Simulation summary

| crystal | symmetry | case | functional | remark | result |
|---|---|---|---|---|---|
| alpha-CaF2 | - | Ca-site vacancy adjacent to Ga incorporated on the Ca sublattice, most stable configuration on the diffusion path | HSE06 | a rival form or path lies close; not checked against measurements | lowest principal value of the elastic dipole tensor for q = -1, E_F = E_VBM (positive = expansive) 4.5 eV; intermediate principal double-force moment of the defect (elastic dipole, positive = expansive), charge -1, Fermi level at the top of the valence band 5.5 eV; maximum eigenvalue of the elastic dipole tensor P_ij for q = -1 and E_F = E_VBM (positive = expansive) 7.4 eV |
| cubic Sc2O3 | Ia-3, No. 206 | Mg incorporated on the Sc sublattice adjacent to Mg incorporated on the Sc sublattice, lowest formation energy configuration for each q | DD-r2SCAN | the pair may not be bound; not checked against measurements | lowest principal value of the elastic dipole tensor for q = -2, E_F = E_VBM (positive = expansive) -2.1 eV; intermediate principal double-force moment of the defect (elastic dipole, positive = expansive), charge -2, Fermi level at the top of the valence band -1.2 eV; maximum eigenvalue of the elastic dipole tensor P_ij for q = -2 and E_F = E_VBM (positive = expansive) -0.3 eV |